Crystal, Symmetry, System, Method, Remark, Result
VAl3, I4/mmm, "(213) surface, outer planes as cut: Al/Al/Al/V at depths of 0.0/0.4/0.7/1.1 Å, axes: 3.8 × 3.8 × 8.3 Å", optB88-vdW//rev-vdW-DF2, not checked against measurements, surface energy (at mid-range chemical potentials) 1.73 J/m2
YNi4As2, P4_2/mnm, r2SCAN-optimized geometry, PBEsol + Boltzmann transport with a constant mean free path, the same calculation in r2SCAN missed its lab check, apparent carrier density from the size of the mean Hall coefficient at 295 K 5.64 ×10²² cm⁻³; Hall mobility at 295 K per nm of mean free path 0.651 cm²/(V s)
sapphire (aluminum oxide), -, "V_O-V_O, charge +1, spin 1/2, about Ci symmetry, nucleus: O with 4 Al at 1.85 to 2.00 Å, 1.95 Å from the atom with the most spin, mean of 2 alike", PBEsol on HSE06 geometries, -, isotropic ¹⁷O hyperfine coupling a -19.2 MHz; axial ¹⁷O hyperfine coupling b (A∥ = a + 2b) -3.31 MHz; quadrupole coupling eQVzz/h of ¹⁷O 2.69 MHz; net spin on the atom (in its Voronoi cell) 0.023 electrons
layered hexagonal (held flat) AlN with Y on 16.7% of the cation sites, -, "clamped to the wurtzite phase's (0001) plane at -2% biaxial strain, one quasi-random Al40Y8N48 cell", r²SCAN, not checked against measurements, energy relative to the wurtzite film 530.9 meV per formula unit
one extra Rh atom in amorphous SiC:H containing 42% H, -, "defect charge -1, energetically preferred site of each cell, arithmetic mean over cells", r²SCAN, this method missed its lab check; the glass is a bond-switching model, distance from Rh to its nearest atom 1.77 Å
reaction Hf(CH3NCH2)(N(CH3)2)3* → Hf(N(CH3)2)3* + CH3NCH2* on Hf/N-terminated HfN(100), -, -, harmonic transition-state theory on optB88-vdW//rev-vdW-DF2, "the same calculation in rev-vdW-DF2 missed its lab check on barriers; the program warned about an electronic state; no saddle, as the path falls straight to the products", "log10 of the forward rate constant in s⁻¹ (200 °C) 0.0; log10 of the forward rate constant in s⁻¹ (300 °C) 2.3; log10 of the forward rate constant in s⁻¹ (400 °C) 3.9; log10 of the backward rate constant in s⁻¹ (300 °C, per site at unit coverages) 5.4"
amorphous InGaZnO4, -, "O atom (neighbours Ga at 1.98 Å (which has 4 O), In at 2.13 Å (5 O), Zn at 2.16 Å (5 O), In at 2.20 Å (5 O); 2.27 Å from the defect) at an O vacancy (charge +2; the missing O was bonded to 1 In, 2 Ga and 1 Zn; nearest metals Ga at 2.3 Å, In at 2.4 Å, Ga at 2.5 Å, Ga at 2.8 Å and Zn at 2.9 Å)", LAK ΔSCF on r2SCAN geometries, "not checked against measurements; a learned potential made the glass; without the cell's charged background, about 0.2 eV higher per unit of positive charge", core-level O 1s binding-energy shift (relative to its element's mean in the defect-free film) 0.37 eV
single Mn atom on freestanding pristine monolayer GaSe, -, -, r2SCAN+rVV10, not checked against measurements; a trap on the path costs more to leave, barrier to pass through the sheet from where it lands 0.67 eV
"three-step thermal ALD of Ru on the Ru(0001) surface with sequential Ru(CH2CHCHCH2)(CO)3, O2 and H2 exposures", -, "doses: 10 Pa for 2 s then 100 Pa for 10 s then 100 Pa for 10 s, with 5 s purges", a mean-field microkinetic model on RPBE//rev-vdW-DF2 (worse than guessing on published processes), "this model missed its lab check; the precursor already loosens a ligand as it lands; the model has no sink for the precursor's carbon, so any that stays limits growth; self-limited growth", net Ru growth per cycle (200 °C) 2.6 atoms/nm²; net Ru growth per cycle (300 °C) 4.5 atoms/nm²; net Ru growth per cycle (400 °C) 3.3 atoms/nm²
amorphous SiO2 with 4.1 OH per nm², -, "MoOF4 adsorbed, 1.45 nm² cell", transition-state theory on optB88-vdW//r2SCAN+rVV10, not checked against measurements; one patch of a glass that a learned potential made; the slab has a lower form, Arrhenius activation energy of molecular desorption (250 °C) 0.88 eV; log10 of the rate constant of molecular desorption in s⁻¹ (150 °C) 6.8; log10 of the rate constant of molecular desorption in s⁻¹ (250 °C) 8.9; log10 of the rate constant of molecular desorption in s⁻¹ (350 °C) 10.2; log10 of the rate constant of molecular desorption in s⁻¹ (450 °C) 11.2
HCl on Ni/Si-terminated NiSi(111) in the presence of preadsorbed oxygen (10.4 × 10¹⁴ atoms/cm²), -, 1.16 nm² surface supercell, r2SCAN+rVV10//rev-vdW-DF2, the same calculation in rev-vdW-DF2 missed its lab check on clean surfaces; the surface itself rearranges; the layer rearranges into a lower form than its reference; the layer has a lower arrangement that the search missed; the search may have missed a lower arrangement of the layer; may include a further rebuilding of the surface; it binds differently on the clean surface, change in adsorption energy from the clean surface (positive if weaker) -0.11 eV
dissociative electron attachment to gas-phase HfF4(NH3) yielding F⁻ and HfF3(NH3), -, -, r2SCAN-D4//ωB97X-D3(BJ), not checked against measurements, thermochemical threshold energy at 0 K 3.71 eV
adsorbed AlH(CH3)Cl on the Al-terminated γ-TiAl(110) surface, -, -, r2SCAN+rVV10//rev-vdW-DF2, the same calculation in rev-vdW-DF2 missed its lab check on binding energies; the slab's lower magnetic state isn't used, harmonic free energy of adsorption at 10 Pa (200 °C) -0.65 eV; harmonic free energy of adsorption at 10 Pa (300 °C) -0.38 eV; harmonic free energy of adsorption at 10 Pa (400 °C) -0.11 eV
electron-impact cracking of GeCl2(PH3) gas to GeCl(PH3)⁺ + Cl + 2e⁻, -, -, ωB97M-V//ωB97X-D3(BJ), not checked against measurements, thermochemical threshold energy at 0 K 10.50 eV
clean GaP (110) facet, -, "reaction Zn (adatom) + Ga (top layer) → Zn (top layer) + Ga (adatom) (an adatom's exchange into the top layer), surface cell area 1.25 nm²", r2SCAN+rVV10, not checked against measurements, "reaction energy 0.18 eV; reaction energy (to the product, at the best site found) -0.27 eV"
adsorbed C atom on Rh(211), -, -, optB88-vdW//rev-vdW-DF2, the same calculation in rev-vdW-DF2 missed its lab check, formation energy (against CH4(g) and H2(g)) 1.07 eV
bare Mo(110), -, "Si atom (bonded to 3 C and Cl) of intact adsorbed SiMe3Cl, coverage 0.89 per nm²", r2SCAN on r2SCAN+rVV10 geometries, "at best metastable, as a reacted form is lower", "Bader charge of Si (ground state) 2.78 e; Bader charge of Si (with the core hole, counting its charge) 1.76 e; adsorbate's gain of Bader electrons with the core hole (which overstates the charge transfer) 0.56"
polar orthorhombic (Pca21) HfO2 with Nb on 12.5% of the cation sites and N on 6.25% of the anion sites, -, "stress-free, one quasi-random Hf28Nb4O60N4 cell, uniform polarization reversal through the tetragonal structure", PBEsol, the same calculation in r2SCAN+rVV10 missed its lab check; the tetragonal structure is distorted; real films switch at far lower fields, intrinsic coercive field from the path's steepest slope (forward) 16.2 MV/cm; intrinsic coercive field from the path's steepest slope (backward) 16.3 MV/cm
[VCl5(H2O)] + Cl⁻ = [VCl6]⁻ + H2O in water, -, -, ωB97M-V/SMD//B3LYP-D4 with 12 explicit outer waters plus a DLPNO-CCSD(T) correction found without them, the same calculation in ωB97M-V/SMD missed its lab check; the method's mean absolute error on like measurements is 2.3 log units; a large T1 diagnostic; a species often fell apart among outer waters, log10 of the binding constant at 25 °C -4.2
reaction MoH2(Cp)* → MoH(Cp)* + H* on Mo/N-terminated β-Mo2N(001), -, -, rev-vdW-DF2, this method missed its lab check, activation barrier from the adsorbed reactant 0.38 eV
(11-24)[1-100] STGB in hcp Ti, -, -, PBEsol, not checked against measurements; the work of separation may be too high; may not be converged; may depend on the cell's size; the boundary is a wide layer, work of separation 4.15 J/m²
amorphous indium gallium zinc oxide with an atomic ratio of In:Ga:Zn = 2:1:1, -, "Ga atom (bonded to 4 O; 3.04 Å from the defect) at an O vacancy (charge +2; the missing O was bonded to 1 In, 2 Ga and 1 Zn; nearest metals Ga at 2.1 Å, Ga at 2.2 Å, In at 2.7 Å, Ga at 3.0 Å and Zn at 3.1 Å)", r²SCAN, such values missed their lab check; a learned potential made the glass; includes a lasting rearrangement of the glass, quadrupole coupling C_Q of ⁷¹Ga 22.3 MHz; field-gradient asymmetry η 0.21
"layered hexagonal AlN co-doped with 4.17 cat% Ca and 2.08 cat% Ta, held flat", -, "unstressed, disorder represented by a single Al45Ca2TaN48 quasirandom cell", PBEsol, not checked against measurements, energy relative to the wurtzite phase 162.9 meV per formula unit
O interstitial in an amorphous In-Zn mixed oxide (In:Zn = 1:1 by moles of metal), -, "at a site where it rests at charge 0 as a peroxide ion, with O bonded to Zn at 1.94 Å, In at 2.22 Å, Zn at 2.38 Å, and O bonded to Zn at 1.95 Å, In at 2.28 Å, Zn at 2.47 Å", HSE06, "a learned potential made the glass; not checked against measurements, and a related check on crystals missed; the RPA puts such levels lower in energy; one site in one model", transition level below conduction band (0/-2) 0.50 eV
gaseous IrCp(C2H4)(CO), -, -, PBE0-D3(BJ), -, shortest Ir-C distance (centre to ligand) 1.817 Å; longest Ir-C distance (centre to ligand) 2.279 Å; intrinsic atomic orbital charge on the central Ir 0.76 e; Bader charge on the central Ir 0.57 e
beta-silicon nitride, -, "Fe_i, total magnetization (μB): 4 for q = +2, 3 for q = +1", DD-r2SCAN, -, mass-weighted displacement ΔQ between the charge states (+2/+1) 0.78 amu^½ Å; largest displacement of an atom between the charge states (+2/+1) 0.06 Å
SrTiO3 with the perovskite structure, -, "single-domain C2/c phase at 0 K, (111) thin film with -1% in-plane biaxial strain, axes apc ≤ bpc ≤ cpc, strain held fixed", r2SCAN+rVV10 with PBEsol's Born charges and ε∞, this method missed its lab check; functionals disagree on whether it's polar; the soft mode is very sensitive to the pseudopotentials; its symmetry isn't settled; omits the quantum motion that keeps real SrTiO3 non-polar, permittivity between fields of ±1 MV/cm (normal to the film) 254; polarization induced by 1 MV/cm (normal to the film) 22.39 μC/cm²; energy density stored at 1 MV/cm (normal to the film) 6.98 J/cm³
amorphous indium gallium zinc oxide with an atomic ratio of In:Ga:Zn = 2:1:2, -, "Ga atom (bonded to 4 O at 1.79 to 1.87 Å) (the lower in coupling of 2 such), defect-free, melt-quenched sample 4", LAK on r2SCAN geometries, such values missed their lab check; a learned potential made the glass, quadrupole coupling C_Q of ⁷¹Ga -21.2 MHz
T-phase (P42/nmc) HfO2 (110) film with 2 layers of metal ions and vacuum on both sides, -, "Miller indices referred to a 3.6 × 3.6 × 5.2 Å cell, 2 H2O adsorbed per 26 Å² surface cell on each side", r2SCAN+rVV10, the same calculation in HSE06 missed its lab check; sensitive to the arrangement of H; the k-mesh can miss a band edge, "ionisation energy (from the bulk band edge, mean of both faces) 5.79 eV"
GaAs (gallium(III) arsenide), F-43m, "Ga-site P at the 90° As-core Shockley partial, Burgers vector 1/6⟨112⟩, line along ⟨110⟩, glide plane (111), core structure: glide set, with the double-period reconstruction, one defect per 16.0 Å of line", r²SCAN, "this method missed its lab check in Si; the core shifts or is rebuilt, so it depends on the defects' spacing", "binding energy to the dislocation (positive if they attract, charge 0) 1.36 eV"
H-covered Si(001)-2×1, -, "band of the wag of SiH2 bonded to two Si (one mode per cell) at the reacting site before the step H* + H* → H2(g) (with one atom from each of two neighbouring top atoms that aren't dimerised (SiH-H and GeH-H); each site atom also has an outer H), 2.4 nm² cell", rev-vdW-DF2, not checked against measurements, "infrared intensity (per cell, field normal to the surface) 0.0 km/mol"
LiPtGa2, Fm-3m, r2SCAN-optimized geometry, PBEsol + Boltzmann transport with a constant relaxation time, the same calculation in r2SCAN missed its lab check on Hall coefficients for a constant mean free path, ordinary weak-field Hall coefficient at 295 K (negative if electron-like) 1.41 ×10⁻¹⁰ m³/C